DFT results

Calculations on SiCl4 adsorbed on bare Ge(100), with buckled dimers (p(2×2)) (coverage 0.78 per nm², intact) with r²SCAN+rVV10 (remark: at best metastable, as a reacted form is lower in r2SCAN+rVV10) yield a net QTAIM charge of the adsorbate of -0.04 e and an adsorption-induced vacuum level shift of -0.19 eV.
With HSE06 on r²SCAN+rVV10 geometries, we obtain for a free-standing (001) slab of tetragonal (P42/nmc) Hf0.5Zr0.5O2 with 6 cation layers (cations ordered in alternating Hf and Zr planes, 3 H2O added to each face of the 26 Å² surface cell, Miller indices for a 3.6 × 3.6 × 5.2 Å cell) (remark: not checked against measurements) a parent-crystal ΔE vs. bulk monoclinic (P21/c) of 124.3 meV per cation.
With PBEsol (partly with r²SCAN force constants) + T-matrix and Boltzmann transport, we obtain for B on Al's site in wurtzite AlN [P63mc] (neutral, averaged over directions) (remark: the same calculation in r2SCAN missed its lab check) a n_defect for a 10% reduction in κL at 300 K of 2.7e+19 cm⁻³ and a n_defect for a 50% reduction in κL at 300 K of 4.4e+20 cm⁻³.
With r²SCAN+rVV10//rev-vdW-DF2, we obtain for cleavage of hydrogen from surface-bound CH3NH, with CH2NH and H both staying adsorbed, on NiSi2(111) terminated by silicon (remark: not checked against measurements) a surface reaction energy ΔE, each adsorbate in its own cell of 0.65 eV.